DFT results

* IrMg2Ni in P4/mmm: r2SCAN meta-GGA Ni 3d electron count per atom (filled states) 9.1, mean energy of the filled nickel 3d states measured from the Fermi level -1.37 eV, Ir 5d electron count per atom (filled states) 8.7, mean energy of the filled iridium 5d states measured from the Fermi level -2.15 eV
* AlCl4LiO6S3 in Pnma: r²SCAN+rVV10 Al 3p electron count per atom (filled states) 0.8, VBM-referenced center of mass of the occupied Al 3p partial DOS -2.11 eV, S 3p electron count per atom (filled states) 2.2, VBM-referenced center of mass of the occupied S 3p partial DOS -5.13 eV, Cl 3p electron count per atom (filled states) 5.5, VBM-referenced center of mass of the occupied Cl 3p partial DOS -1.08 eV
* HITeU in R3m: r²SCAN+rVV10 U 6d electron count per atom (filled states) 2.6, U 5f electron count per atom (filled states) 2.9, mean energy of the filled uranium 5f states measured from the Fermi level -0.76 eV, H 1s electron count per atom (filled states) 1.0, mean energy of the filled hydrogen 1s states measured from the Fermi level -4.06 eV, Te 5s electron count per atom (filled states) 1.7
* Ga2SbSr5 in I4/mcm: r2SCAN meta-GGA Ga 4s electron count per atom (filled states) 1.5, mean energy of the filled gallium 4s states measured from the Fermi level -5.73 eV, Ga 4p electron count per atom (filled states) 3.2, mean energy of the filled gallium 4p states measured from the Fermi level -1.10 eV, Sb 5s electron count per atom (filled states) 1.8, mean energy of the filled antimony 5s states measured from the Fermi level -9.11 eV
* F6GaNaPb in P312: r2SCAN meta-GGA Pb 6s electron count per atom (filled states) 1.9, VBM-referenced center of mass of the occupied Pb 6s partial DOS -4.17 eV, Pb 6p electron count per atom (filled states) 0.6, VBM-referenced center of mass of the occupied Pb 6p partial DOS -3.22 eV, Ga 4s electron count per atom (filled states) 0.4, VBM-referenced center of mass of the occupied Ga 4s partial DOS -5.84 eV
* BiLiS4U in Imma: r²SCAN+rVV10 S 3p electron count per atom (filled states) 4.6, VBM-referenced center of mass of the occupied S 3p partial DOS -3.00 eV
* AcF4Fr in P4/mmm: r2SCAN meta-GGA Ac 6d electron count per atom (filled states) 0.8, VBM-referenced center of mass of the occupied Ac 6d partial DOS -1.55 eV, Ac 5f electron count per atom (filled states) 0.4, VBM-referenced center of mass of the occupied Ac 5f partial DOS -1.02 eV, F 2p electron count per atom (filled states) 5.6, VBM-referenced center of mass of the occupied F 2p partial DOS -0.88 eV
* AsBi2S in R-3m: r²SCAN+rVV10 Bi 6s electron count per atom (filled states) 1.9, mean energy of the filled bismuth 6s states measured from the Fermi level -11.23 eV, Bi 6p electron count per atom (filled states) 2.5, As 4s electron count per atom (filled states) 1.8, mean energy of the filled arsenic 4s states measured from the Fermi level -11.07 eV, As 4p electron count per atom (filled states) 3.7